Computed values

Calculations on Si: silicon with 3 As added and 4 Si removed, in charge state +1, structure d410b8 with PBEsol yield an energy difference ΔE with respect to the starting configuration of -0.68 eV.